[transition-state theory on r2SCAN+rVV10] amorphous HfO2 surface with an OH density of 6.7 nm⁻², H2O adsorbed on a full inhibitor layer of butyl(dimethylamino)dimethylsilane (bound by SiMe2(nBu)(NMe2) + H* → SiC6H15* + C2H7N; 2.5 per nm²), 1.19 nm² cell (remark: this method missed its lab check on layers' densities and losses; one patch of a glass that a learned potential made): Arrhenius activation energy of molecular desorption (250 °C) = 1.01 eV, log10 of the prefactor of molecular desorption in s⁻¹ (250 °C) = 16.8, log10 of the rate constant of molecular desorption in s⁻¹ (150 °C) = 4.7, log10 of the rate constant of molecular desorption in s⁻¹ (250 °C) = 7.1, log10 of the rate constant of molecular desorption in s⁻¹ (350 °C) = 8.6, log10 of the rate constant of molecular desorption in s⁻¹ (450 °C) = 9.7